DFT results

CsAgF$_{6}$ (space group Fm-3m) was studied in DFT (r2SCAN), where its computed least direct gap equals 2.35 eV.

ZnMnCrTe$_{3}$ (space group P3m1) was studied in r²SCAN+rVV10, where its formation energy equals -0.47 eV per atom.

Within HSEsol, KNa2Sb (space group Fm-3m) (anion: Sb) is found to have an energy of hydrolysis to SbH3 of -0.10 eV per H₂O.

CaIr$_{2}$O$_{5}$ (space group P2$_{1}$/m) was studied in DFT (r2SCAN) (remark: the magnetic order is undecided), where its net magnetic moment equals 0.00 μB per atom.

Within DFT (r2SCAN), TiMnH (space group P4/nmm) is found to have a shear modulus of 69 GPa and a Young's modulus of 167 GPa.

GeIr$_{2}$O$_{6}$ (space group P4$_{2}$/mnm) was studied in DFT (r2SCAN), where its volume equals 10.2 Å³ per atom.

Y$_{3}$CuTe$_{5}$ (space group Cmcm) was studied in r²SCAN, at 300 K with vibrations, where its volume at 300 K with vibrations by r2SCAN equals 33.30 Å³ per atom.

Within r²SCAN+rVV10, C$_{3}$N$_{4}$ (tricarbon tetranitride) (space group P6$_{3}$/mmc) (non-spin-polarized) is found to have a volume of 9.8 Å³ per atom.

Within DFT (r2SCAN), Mg$_{6}$As (space group P2$_{1}$/m) is found to have a density of 2.34 g/cm³, an energy above competing phases of 47 meV/atom, a cohesive energy of 2.11 eV/atom and a states at Fermi level of 0.26 per eV per atom.

Within DFT (r2SCAN), CoSc2VN4 (space group C2/m) is found to have a formation energy of -1.23 eV per atom.

Li$_{9}$Fe$_{6}$V(PO$_{4}$)$_{8}$ (space group Pm) (element: Li) was studied in hybrid DFT (HSE06), where its mean binding energy of the Li equals 3.79 eV, its mean voltage for removing all the Li equals 3.79 V, its swelling with the Li, against the emptied crystal equals 4.0 %, its energy above rivals with all the Li removed equals 106 meV per atom and its computed band gap with all the Li removed equals 0.73 eV.

Hf2FeAs2 (space group P63/mmc) was studied in DFT (r2SCAN), where its largest atomic moment equals 1.54 μB, its magnetisation equals 0.00 T, its size of the spin polarisation at Fermi level equals 0.00 % and its lead of parallel spins over the best other order equals -68 meV per magnetic atom.